Simulation summary

LiPt4Sn7 (111) (P-43m), slab: large; BEEF-vdW, on RPBE's structures; O adsorption energy (BEEF-vdW): 0.57 eV; CO adsorption energy (BEEF-vdW): -0.77 eV; ΔE_O* − ΔE_CO* (BEEF-vdW): 1.34 eV
LaSbTe (001) (P4/nmm), slab: large; BEEF-vdW, on RPBE's structures; O adsorption energy (BEEF-vdW): 0.12 eV
Hf2CuB3 (0001) (P-3m1), slab: large; BEEF-vdW, on RPBE's structures; O adsorption energy (BEEF-vdW): -0.34 eV
Ag8MgAl7O16 (01-12) (R-3m), slab: large; BEEF-vdW, on RPBE's structures; O adsorption energy (BEEF-vdW): 2.97 eV; OOH adsorption energy (BEEF-vdW): 3.93 eV; ΔE_O* − ΔE_OOH* (BEEF-vdW): -0.96 eV
pyrite-type CuSe2 (100); BEEF-vdW, on RPBE's structures; O adsorption energy (BEEF-vdW): 1.57 eV; OOH adsorption energy (BEEF-vdW): 4.29 eV; ΔE_O* − ΔE_OOH* (BEEF-vdW): -2.72 eV